Computed values

According to PBEsol, HfFeCoGa [F-43m] has a density of states within about 0.2 eV of the Fermi energy of 0.197 states/eV per atom, an average band velocity magnitude at EF of 2.478 10⁵ m/s, a G_VRH of 109.2 GPa, an E_VRH of 277.4 GPa, a C11 of 338.4 GPa and a C12 of 133.2 GPa.